First-principles data

[HSE06] Li6Ge2O7 (space group P21/c): computed least direct gap = 5.91 eV, computed band gap with spin-orbit coupling = 5.91 eV
[r2SCAN] YCoIn5 (space group P4/mmm): nearest neighbours (Co–In) = 2.69 Å, nearest neighbours (Y–In) = 3.21 Å